{"compound": "half-Heusler MgPdSb", "space_group": "F-43m", "system": "(110) surface, 6.6 Å film", "method": "HISS", "calculated bandgap [eV]": 0.00}
{"compound": "Ga₂CuSc₂", "space_group": "P4/mbm", "method": "MS1", "calculated bandgap [eV]": 0.00}
{"compound": "BiCaKI₆", "space_group": "P312", "system": "(11-20) face, 11.8 Å film", "method": "HSE12s", "calculated bandgap [eV]": 2.70}
{"compound": "WAg₂Se₄", "space_group": "I-42m", "system": "atomically thin sheet, 1 layer", "method": "HISS", "calculated bandgap [eV]": 2.09}